Simulation summary

Calculations on a (110)-oriented surface of c-boron nitride with r2SCAN yield a surface energy of 2.88 J/m². With r2SCAN, we obtain for a (011)-oriented surface of InAs3O9 (space group P-1) (remark: perhaps lowered by a distortion) a surface energy of 0.62 J/m². Calculations on a (010)-oriented surface of TlAg2Zn2(AsO4)3 (space group C2/c) with r2SCAN yield a surface energy of 0.55 J/m². With r2SCAN, we obtain for a (11-1)-oriented surface of Na22Sb7S31 (space group P1) a surface energy of 0.26 J/m². With r2SCAN, we obtain for a (331)-oriented surface of Ta3Ga2Si4 (space group Fddd) a surface energy of 2.07 J/m². With r2SCAN, we obtain for a (20-3)-oriented surface of Y3Ni2 (space group C2/m) a surface energy of 0.95 J/m². Calculations on a (201)-oriented surface of tricadmium silicate (space group P4/nmm) with r2SCAN yield a surface energy of 1.07 J/m². With r2SCAN, we obtain for a (110)-oriented surface of Cu6Al19Se32 (space group Cm) a surface energy of 0.43 J/m². With r2SCAN, we obtain for a (010)-oriented surface of europium(II) metaborate (space group P2_1/c) a surface energy of 0.67 J/m². Calculations on a (111)-oriented surface of Be9Zn3As4Te6 (space group C222) with r2SCAN yield a surface energy of 0.47 J/m². Calculations on a (10-1)-oriented surface of N-wollastonite (YSiO2N) (space group C2/c) with r2SCAN yield a surface energy of 1.20 J/m². With r2SCAN, we obtain for a (110)-oriented surface of La15CuO24 (space group I4/m) a surface energy of 1.06 J/m². With RPBE, we obtain for a (221)-oriented surface of ordered In0.75Ga0.25Bi (space group P-43m) a surface energy of 0.17 J/m². With r2SCAN, we obtain for the (021) surface of Y2Hf4Ga3N3 (space group Cmcm) a surface energy of 1.72 J/m². With r2SCAN+rVV10, we obtain for the (0001) surface of NaNbSe2 (space group P63/mmc) (remark: may be polar) a surface energy of 1.09 J/m². With r2SCAN, we obtain for a (10-10)-oriented surface of ZrOs2 (space group P6_3/mmc) a surface energy of 2.93 J/m². Calculations on a (103)-oriented surface of Ge2Si (space group Pmma) with r2SCAN yield a surface energy of 1.28 J/m². With r2SCAN, we obtain for a (210)-oriented surface of magnesium chloride (space group P4_2/mnm) a surface energy of 0.29 J/m². Calculations on a (130)-oriented surface of Cs3BiO (space group Cm) with r2SCAN+rVV10 yield a surface energy of 0.28 J/m². Calculations on a (211)-oriented surface of Ca2Ga2O5 (space group Ima2) with r2SCAN yield a surface energy of 1.39 J/m². With r2SCAN+rVV10, we obtain for a (110)-oriented surface of MnSn3O8 (space group Pmmm) a surface energy of 1.81 J/m². With r2SCAN, we obtain for a (100)-oriented surface of Ti2Fe4AlSiH (space group Pmmm) (nonmagnetic calculation) a surface energy of 2.75 J/m². With r2SCAN+U, we obtain for the (120) surface of orthorhombic LuFeO3 (space group Pnma) a surface energy of 1.57 J/m². Calculations on a (110)-oriented surface of magnesium orthotitanate (space group P4_122) with r2SCAN yield a surface energy of 1.24 J/m². Calculations on a (211)-oriented surface of HfPd (space group Pm-3m) with r2SCAN yield a surface energy of 1.68 J/m². With r2SCAN+rVV10, we obtain for a (02-21)-oriented surface of GeTe3 (space group P-3m1) a surface energy of 0.24 J/m². Calculations on the (100) surface of TlAg16Ga7B8O32 (space group I-4) with r2SCAN (remark: perhaps lowered by a distortion) yield a surface energy of 1.23 J/m². With r2SCAN, we obtain for the (111) surface of CsSiAsTe (space group P-43m) a surface energy of 0.15 J/m². Calculations on a (0001)-oriented surface of Hf2Zr2Pb2C3 (space group P-3m1) with r2SCAN yield a surface energy of 0.17 J/m². With r2SCAN, we obtain for a (103)-oriented surface of NiIr (space group Pnma) a surface energy of 2.35 J/m². With r2SCAN+U, we obtain for a (010)-oriented surface of Ba2MnO3 (space group C2/c) a surface energy of 0.65 J/m². Calculations on the (121) surface of ThTaN3 (space group Pnma) with r2SCAN yield a surface energy of 1.54 J/m².